[DFT (PBEsol)] InTl2GaSe4 in P2/m: atomic volume = 25 Å3/atom
[PET-MAD-S 1.6 (machine-learned potential)] InGaO3 in R32, +2% biaxial strain in the (0001) plane: E_strained − E_unstrained = 10.90 meV atom⁻¹, mean in-plane normal stress in the tension-positive convention = 7.678 GPa
[DFT (PBE)] Ga2AsSb in P-4m2, at 1 GPa: relative change in volume ΔV/V_0 = -1.650 %
[DFT (PBE)] CoAl2B6 in R-3m (remark: not the ground state): E_f = 0.0 eV per atom
[DFT (PBEsol)] Ca2LaTaN4 in I-4m2: E_f = -1.2 eV per atom
[DFT (r2SCAN)] Mn2Al4O9 in Pbam: net spin moment = 0.5 μB/atom
[DFT (PBE)] AuIn2 in P-3m1: stiffness matrix element C13 = 47.05 GPa, stiffness matrix element C33 = 92.58 GPa, stiffness matrix element C44 = 18.71 GPa, Hill-averaged Poisson ratio = 0.376, longitudinal acoustic velocity (polycrystalline average) = 2.533 km s⁻¹, aggregate shear-wave velocity V_S = 1.131 km s⁻¹
[r2SCAN+SOC] ZnHgTe2 in R3m, -1% biaxial strain in the (0001) plane: atomic volume = 31 Å3/atom
[RPBE] Sr2ZrNbO6 in P4/mmm: calculated bandgap = 0.0 eV
[DFT (r2SCAN)] Si2CN in R-3m (remark: doubtful: it includes the strain energy of another functional's geometry): E_f = 0.3 eV per atom
[DFT (PBE)] V2Rh3Ge in P63/mmc: cell length a = 5.268 Å, unit-cell parameter c = 7.336 Å
[DFT (PBEsol)] AlIn3As4 in P-43m: lowest ω_opt(Γ) (< 0 if imaginary) = 47.67 1/cm